DFT results

DFT (r2SCAN) gives Sc4Nb2C3O3 (No. 164) an enthalpy of formation of -2.01 eV atom⁻¹.
r2SCAN+U gives KCuCl3 (No. 62) a max. atomic moment of 0.52 Bohr magnetons, a μ0M of 0.00 T and a FM stabilisation energy against the most favourable competing order of -105 meV per magnetic atom.